Calculated properties

## interstitial H defect in the near-interface region of an amorphous Al2O3/bixbyite In2O3(001) stack, 2.6 Å into the bixbyite In2O3 from interface 2, bonded to 1 O at charge +1, bonded to 1 Al + 1 In at charge -1
TASK results
remark: one site in one model; one charge is only metastable; not converged with the cell's size; its depth differs with its charge; the same calculation in HSE06 missed its lab check
EV-referenced ε(+1/-1) of bixbyite In2O3: 2.78 eV